We ran r2SCAN+U+rVV10 on LiTl2MnI6 (space group P-1) and found that its minimum Mn–I interatomic distance is 2.76 Å, its minimum Li–I interatomic distance is 2.83 Å and its minimum Tl–I interatomic distance is 3.43 Å.
When Li2CaNpBr8 (space group P-1) is calculated with r2SCAN+rVV10, the minimum Li–Br interatomic distance is 2.48 Å, the minimum Np–Br interatomic distance is 2.72 Å and the minimum Ca–Br interatomic distance is 2.83 Å.
We ran r²SCAN on LiMg₃Rh₂ (space group P-3m1, trigonal) and found that its minimum Mg–Rh interatomic distance is 2.63 Å and its minimum Li–Mg interatomic distance is 2.72 Å.
When Cs₂TlUCl₆ (space group Pmmn, orthorhombic) is calculated with r2SCAN+U, the minimum U–Cl interatomic distance is 2.74 Å, the minimum Tl–Cl interatomic distance is 3.11 Å and the minimum Cs–Cl interatomic distance is 3.52 Å.
When ErBiW₂O₉ (space group Pnma, orthorhombic) is calculated with r²SCAN, the minimum W–O interatomic distance is 1.77 Å, the minimum Er–O interatomic distance is 2.22 Å and the minimum Bi–O interatomic distance is 2.23 Å.
We ran r²SCAN on Ti3CrRu4 (space group P4/mmm) and found that its minimum Cr–Ru interatomic distance is 2.63 Å and its minimum Ti–Ru interatomic distance is 2.63 Å.
We ran r²SCAN on BaPtAg₂ (space group R3m, rhombohedral) and found that its minimum Pt–Ag interatomic distance is 2.73 Å, its minimum Ag–Ag interatomic distance is 2.79 Å and its minimum Ba–Ag interatomic distance is 3.12 Å.
We ran r²SCAN on HfPd3Pt4 (space group Immm) and found that its minimum Pd–Pt interatomic distance is 2.78 Å, its minimum Hf–Pd interatomic distance is 2.79 Å and its minimum Pt–Pt interatomic distance is 2.79 Å.